Crystal, Space group, System, Functional, Remark, Result
Ga2SeS, "P63mc, No. 186", -, LDA+SOC, -, theoretical bandgap 1.09 eV
HfTi3O8, Immm, "Bi substituting for Ti (site 2 of 2), 1 in 9", PW91, doubtful, total magnetic moment per cell 0.333 Bohr magnetons; largest local spin magnetic moment μ_spin 0.066 Bohr magnetons
B2 AlIr, "Pm-3m, No. 221", "(110)-oriented surface, 14.8 Å thin film", LDA, -, theoretical bandgap 0.00 eV
TiBaO3, "Amm2, No. 38", "Pb_Ba, on 1 of 8 sublattice sites", PET-MAD-S 1.6 (machine-learned potential), -, energy of substitution 4.44 eV
Ni3GaN, Pm-3m, -, PET-OMat-S (machine-learned potential), -, average volume per atom 10.8 Å^3/atom
SiGe3O8, "P3m1, No. 156", -, LDA, -, average volume per atom 19.4 Å^3/atom
Ni2SiO4 spinel, -, -, PBEsol, -, max. Γ phonon freq. (computed cell) 795.6 cm-1
TlGaSeTe, R3m, "sheet, 1 layer", PBE+D3(BJ), -, energy of cleavage 0.35 J/m2
HfZrH4, Imma, "Ti substituting for Zr (site 2 of 2), 1 in 4", PBE, -, mean density of states in a window of roughly ±0.4 eV centred on EF 0.267 states/eV per atom
NiPd2Co, "Pmm2, No. 25", "(110)-oriented surface, 8.5 Å thin film", PBEsol, -, workfunction 5.13 eV
Ga5P2As3, "Imm2, No. 44", "(100)-oriented surface, 3.9 Å thin film", PBE, -, valence band maximum below the vacuum level 5.23 eV
CsRbSnI6, F-43m, -, PBE, -, bulk elastic modulus 9 GPa